First-principles data

Task: estimate the TM result for PbCdS2 (space group P1, triclinic).
Answer: calculated widest DOS gap near the Fermi level EF 1.165 eV and calculated energy separation between the highest filled and lowest empty states 1.165 eV

Task: estimate the PBEsol result for neutral Ag on the Rb site in RbKAgP (space group Amm2, orthorhombic) (32 atoms/cell).
Answer: calculated widest DOS gap near the Fermi level EF 0.811 eV and calculated energy separation between the highest filled and lowest empty states 0.811 eV

Q: What does HSE06 give for FrMnF3 (space group Pm-3m)?
A: The lattice constant a is 4.395 Å.

Task: estimate the HSE06 result for Y3BiTe2(010) surface (space group C2/m, monoclinic) (film thickness 13.0 Å) (remark: doubtful: it includes the strain energy of another functional's geometry).
Answer: surface energy 0.7 J/m^2

Task: estimate the r²SCAN result for a neutral missing F atom in NaSrGaF6 (space group P312, trigonal) (27 atoms/cell).
Answer: total spin moment per cell 1 Bohr magnetons and largest local spin magnetic moment μ_spin 0.146 Bohr magnetons

Task: estimate the r²SCAN result for InFe3Ir4O14 (space group R-3m) (remark: not the ground state; doubtful).
Answer: bulk modulus B0 215 GPa

Task: estimate the PBEsol result for a neutral Ga interstitial in ordered In0.2Ga0.8As0.2Sb0.8 (space group R3m, rhombohedral) (pure-element reservoirs, 30-atom supercell).
Answer: formation energy E_f 1.4 eV

Q: What does r²SCAN give for a Ni atom occupying a Mo lattice site in scheelite-type BaMoO4 (space group I4_1/a, tetragonal) (1 out of 4)?
A: The calculated energy separation between the highest filled and lowest empty states is 0.473 eV.